Computed values

When cyclo[C(CH2CH3)(SiCl3)CHCHCHCH] adsorbed on δ-phase Ni2Si(100) with Ni termination (axes b < a < c) is calculated with detailed balance with unit sticking on r²SCAN+rVV10//rev-vdW-DF2 (remark: the same calculation in rev-vdW-DF2 missed its lab check on binding energies), the log10 of the desorption rate constant in s⁻¹ (200 °C) is -4.5, the log10 of the desorption rate constant in s⁻¹ (300 °C) is -0.4 and the log10 of the desorption rate constant in s⁻¹ (400 °C) is 2.5.
We ran r2SCAN on nitrogen vacancy near the Si2N2O/Si(001) interface (0.4 Å into the Si from interface 2, at a site bonded to 3 Si, Fermi level at the VBM of Si, against N2 molecules) (remark: one site in one model; the carrier is trapped on other atoms nearby; not checked against measurements) and found that its formation energy (charge +2) is 2.18 eV.
When a neutral P atom interacting with a neutral Ta atom in vacuum (lowest electronic state obtained, classical binary collision, repulsive part of the potential only, energy in the centre-of-mass frame) is calculated with scalar-relativistic PBE0 (remark: not checked against measurements), the momentum-transfer cross section (at 100 eV) is 3.98 Å², the momentum-transfer cross section (at 300 eV) is 2.46 Å², the momentum-transfer cross section (at 1000 eV) is 1.28 Å² and the momentum-transfer cross section (at 3000 eV) is 0.655 Å².
We ran r²SCAN-D4//PBE0-D3(BJ) on the gas-phase reaction Ga(acac)3 + HF → GaF(acac)2 + Hacac (acac: acetylacetonato) (remark: not checked against measurements; the barrier from the reactants' complex may be much higher) and found that its activation enthalpy at 298 K (one step, from separated reactants) is 54.1 kJ/mol.
When the rupture of the Si–N bond of Si(NHSiH3)3-NH2 (a model cluster for silicon nitride) by a water molecule with the aid of ethane-1,2-diamine in aqueous solution (with 3 extra explicit water molecules and 1 M etchant, via an associative route) is calculated with PBE0-D3(BJ)/SMD//B3LYP-D4 (remark: this method missed its lab check; the change with temperature is unreliable; ωB97M-V's Si-N barriers are far below those from measured etch rates), the log10 of the Eyring rate per bond in s⁻¹ (80 °C, 1 mol/L of etchant) is 2.5.
We ran ωB97M(2)//PBE0-D3(BJ) on the gas-phase reaction MoOCl3 + NH3 → MoOCl2(NH2) + HCl (remark: not checked against measurements; the saddle lies below the separated products; the barrier from the reactants' complex may be much higher) and found that its activation enthalpy at 298 K (one step, from separated reactants) is 36.3 kJ/mol.
We ran r2SCAN on an In atom (bonded to 5 O; 3.26 Å from the defect) at interstitial H (charge +1; as a hydroxyl; nearest metals In at 2.4 Å, In at 2.5 Å, In at 2.6 Å, In at 2.8 Å and In at 3.3 Å) in amorphous In-Zn oxide (In:Zn = 5:1) (remark: not checked against measurements; a learned potential made the glass; without the cell's charged background, about 0.2 eV higher per unit of positive charge; with the core hole its sign may differ) and found that its initial-state In 1s binding-energy shift (relative to its element's mean in the defect-free film) is -0.16 eV and its initial-state In 1s binding-energy shift (relative to the same atom without the defect) is -0.02 eV.
When Co/Si-terminated CoSi2(110) with adsorbed SiH3SiH2 is calculated with optB88-vdW//rev-vdW-DF2 (remark: the same calculation in rev-vdW-DF2 missed its lab check; a bond is so stretched that an adsorbate may be little more than its pieces), the formation energy (against SiH4(g) and H2(g)) is -1.49 eV.